Calculated properties

According to PBEsol, Y3P2 in R-3m has a B0 of 62 GPa.
At the r2SCAN level, Ir3Pt4RhSc4Zn4 in P-43m shows a lattice parameter a of 6.261 angstrom, a volumetric mass density of 12.87 g/cm³ and a ⟨dNN⟩ of 2.706 angstrom.
At the r2SCAN level, BaLi4As2 in R-3m shows a cell volume per atom of 20.6 A^3/atom.
According to HSE06, La2Si2O7 in Fd-3m has a calculated energy gap of 5.78 eV.
According to PET-OMat-S (machine-learned potential), CoNiAl3 intermetallic in Imm2 ((100)-plane biaxial strain: +1%) has an E_strained − E_unstrained of 1.905 meV per atom and an avg. in-plane stress (+ = tension) of 2.213 GPa.
According to HSEsol, lead hafnium selenide (Pb2HfSe4) in I4/mmm has a calculated minimum vertical band gap of 0.802 eV.
At the HSE06 level, cubic AlF6K3 ((001)-plane biaxial strain: -1%) shows a calculated minimum vertical band gap of 8.649 eV, an E_strained − E_unstrained of 1.681 meV per atom and an avg. in-plane stress (+ = tension) of -1.104 GPa.
At the rev-vdW-DF2 level, ordered In0.75Ga0.25Se0.75S0.25 in Cm ((100)-plane biaxial strain: -2%) shows a cell volume per atom of 27.1 A^3/atom.
At the HSE06 level, chromium nitride (CrN) in I4/mmm ((110)-plane biaxial strain: +1%) shows a net magnetic moment μ of 0.00 μB per atom.
At the r2SCAN level, B-O5Ta2 in C2/c (-4.5% strain along [100], no Poisson relaxation) shows an electron band mass of 1.25 m_e.
According to HSE06, Cd4MnPd5 intermetallic in P4/mmm (ferromagnetic) has a density of states N(E) averaged over approximately EF ± 0.4 eV of 0.278 states/eV per atom, a spin polarization ratio near the Fermi energy of -2.79 % and a max. atomic spin moment ms of 4.484 μ_B.
According to PET-OMat-S (machine-learned potential), zirconium nickel germanide (ZrNi2Ge3) in I4/mmm has an elastic stiffness constant C44 of 63.54 GPa, a Poisson's ratio from the Hill-averaged bulk and shear moduli of 0.299, a longitudinal wave velocity of the polycrystalline aggregate of 5.277 km/s, a transverse wave speed cT in a polycrystalline solid of 2.825 km/s and a Debye temperature from elastic constants of 375.4 K.
At the HSE06 level, NaO8P3 in C2/m (uniaxial strain ∥ [001]: -2%) shows a lattice parameter a of 7.575 angstrom, a unit-cell edge length b of 4.843 angstrom, a c-axis lattice parameter of 7.334 angstrom, a volumetric mass density of 3.011 g/cm³, a ⟨dNN⟩ of 1.601 angstrom and a d_min(P–first shell) of 1.461 angstrom.
According to r2SCAN, BiBrCaSe2 in C2/m has a calculated minimum vertical band gap of 2.158 eV.
At the MGGAC level, sodium manganese fluoride (Na2MnF6) in P-31m shows a net magnetic moment μ of 0.33 μB per atom.
At the HSE06 level, Ag2CdSiS2Se2 in C2 (+0.8% uniaxial strain along [010]) shows a maximum distance from Cd to its first-shell neighbors of 2.676 angstrom and an average transverse strain of -0.311 %.